Computed values

Ti2HfCN2 in No. 164, O replacing N (ON) (site 3 of 3), 1-in-16 replacement | r2SCAN | substitutional energy -1.5 eV
AgInZrTe3 in No. 2, P replacing Te (PTe) (3-fold site), 1-in-18 replacement | r2SCAN-L (remark: doubtful: it includes the strain energy of another functional's geometry) | substitutional energy 0.6 eV
In3SnBi in P-1, Pb substituting for Sn, 1 in 6 | vdW-DF2 (remark: doubtful: it includes the strain energy of another functional's geometry) | substitutional energy -0.2 eV
SrPb3Ti4O12 in No. 38, In replacing Pb (InPb) (site 1 of 3), 1-in-6 replacement | MACE-MPA-0 (machine-learned potential) (remark: doubtful: it relaxed to a cell whose proportions differ from the given one's by over 8%) | substitutional energy 1.0 eV
SrCu4As2 in No. 136, Ag replacing Cu (AgCu), 1-in-16 replacement | r2SCAN-L (remark: doubtful: it includes the strain energy of another functional's geometry) | substitutional energy 0.1 eV
magnesium heptaboride in No. 74, Hg replacing B (HgB) (site 1 of 5), 1-in-28 replacement | BEEF-vdW | substitutional energy 8.0 eV
Ga2Al3N5 in Imm2, Zn substituting for Al (site 2 of 2), 1 in 15 | PBEsol | substitutional energy 4.4 eV
scheelite-type yttrium orthovanadate, Au replacing vanadium (Au_V), 1-in-4 replacement | LDA (remark: doubtful: it includes the strain energy of another functional's geometry) | substitutional energy 12.6 eV